Calculated properties

crystal  functional  minimum adsorbate–surface C–Ir distance [Å]  minimum adsorbate–surface H–Ir distance [Å]  minimum adsorbate–surface O–Ir distance [Å]  longest intra-adsorbate C-H bond length [Å]  d_C–O of the adsorbed species [Å]
HCHO adsorbed on Ir(100)  rev-vdW-DF2  2.09  1.77  2.14  1.27  1.41